First-principles data

We ran GGA-PBEsol on W replacing In in ZB indium(III) arsenide (charge state +1, 2 unpaired electrons) (remark: the host's gap nearly or wholly closes in this functional) and found that its direction-independent on-site spring constant k of tungsten is 16.5 eV/Å².
We ran HSE on W replacing Ga in beta-gallia (on the octahedral Ga site, q = +2, 1 unpaired e⁻) and found that its smallest eigenvalue of the on-site force-constant matrix of W is 30.3 eV/Å², its middle eigenvalue of the on-site force-constant matrix of W is 36.1 eV/Å² and its on-site force constant of W along the stiffest direction is 43.6 eV/Å².